Simulation summary

compound	space group	system	functional	theoretical band gap [eV]	lab value
hexagonal WC	-	-	LAK	0.00	band gap = 0 eV (a metal, no gap)
Ru6PtNiSi4	Pm	-	PBE	0.00	-
TiSi3C4	P-4m2, No. 115	ε_[001] = +1.2%, uniaxial	PBEsol	0.95	-
indium gallium aluminum nitride InGaAl2N4	P-42m, No. 111	ε_[100] = +2%, uniaxial	HSE06@PBE	2.84	-